compound; symmetry; case; functional; remark; result
Nb₃Ru(001) surface; Cmcm; 9.0 Å film; LDA; doubtful: it includes the strain energy of another functional's geometry; surface formation energy 2.86 J/m²
TiRhPtZn(100) surface; I4̄m2; 6.0 Å film; AM05; -; work function Φ 4.23 eV
Fe4Rh5Zn; P4/mmm; (110) surface, 4.2 Å film; HSE06; -; magnetization M 1.88 Bohr magnetons per atom
NiBiSe; -; (001) film, about 9 Å thick; LDA; -; work function Φ 4.50 eV
Li2MnBr4; Amm2; -; HSEsol; -; "net spin magnetization integrated over the cell 20 μB; largest local magnetic moment (spin contribution) 4.657 μB"
Zr₃PtCu₂Al₃; P31m; neutral zirconium vacancy, 27-atom cell; HISS; -; density of states within about 0.4 eV of the Fermi energy 0.438 states/eV per atom
Zr₂Ti₂SeS₇; Cm; -; SOGGA11; doubtful: it includes the strain energy of another functional's geometry; formation energy -1.34 eV per atom
Cd₆SSe₅; Cmmm; neutral cadmium vacancy (site 4 of 4), 24-atom cell, from the pure elements; GGA-PBEsol; -; formation energy 2.12 eV